First-principles data

Ba2NaO (Cmme, #67)
functional: GGA-PBEsol
total magnetic moment per atom: 0.00 μB/atom